Simulation summary

rhombohedral PtRh(10-10) surface (space group R-3m, rhombohedral), 4.7 Å film
functional: GGA-PBE
near-Fermi-level density of states (DOS, window half-width ≈ 0.2 eV): 1.800 states/eV per atom

monoclinic GeSiAs2O(0 1 0) surface (space group Cc, monoclinic), 9.5 Å film
functional: AM05
remark: doubtful: it includes the strain energy of another functional's geometry
surface energy σ: 0.57 J/m²